## Pt2Co2Fe (space group I4/mmm), fixed FeCo2Ni2 cell
PBE results
⟨d_NN⟩: 2.416 Å
average of the 12 shortest interatomic distances from the Pt site: 2.594 Å

## SnTiS4 (space group P2/m), fixed HfSnS4 cell
r2SCAN+rVV10 results
⟨d_NN⟩: 2.495 Å
average of the 6 shortest interatomic distances from the Ti site: 2.480 Å

## ZnCdO2 (space group Cm), +1.12% shear deformation between [010] and [100]
r2SCAN results
⟨d_NN⟩: 2.043 Å
shortest center-to-vertex distance in the Cd coordination polyhedron: 2.162 Å
longest Cd–neighbour distance in the first coordination sphere: 2.236 Å

## corundum-type Ta2Mg4O9, +3% biaxial (11-20) strain at constant perpendicular cell length
r2SCAN results
⟨d_NN⟩: 1.986 Å
shortest center-to-vertex distance in the Ta coordination polyhedron: 1.911 Å
longest Ta–neighbour distance in the first coordination sphere: 2.158 Å

## Y3Sc4N7 (space group C2/m), fixed Sc4In3N7 cell
r2SCAN results
⟨d_NN⟩: 2.227 Å
average of the 6 shortest interatomic distances from the Y site: 2.334 Å

## ZnCd3Se4 (space group P3m1), +3% shear deformation between [11-20] and [1-100]
PBE results
⟨d_NN⟩: 2.604 Å
shortest center-to-vertex distance in the Se coordination polyhedron: 2.487 Å
longest Se–neighbour distance in the first coordination sphere: 2.686 Å

## Sb2STe2 (space group R3m), +1% biaxial (0001) strain at constant perpendicular cell length
PBE+D3(BJ) results
⟨d_NN⟩: 2.912 Å
shortest center-to-vertex distance in the Sb coordination polyhedron: 2.742 Å
longest Sb–neighbour distance in the first coordination sphere: 3.197 Å

## CuGaS2 (space group P3m1), -2% biaxial strain in the (0001) plane
PBEsol results
remark: doubtful
⟨d_NN⟩: 2.234 Å
shortest center-to-vertex distance in the S coordination polyhedron: 2.219 Å